Simulation summary

Q: What does MS2 give for CrLiSe$_2$ (R-3m)?
A: The highest spin moment of any atom is 2.778 Bohr magnetons.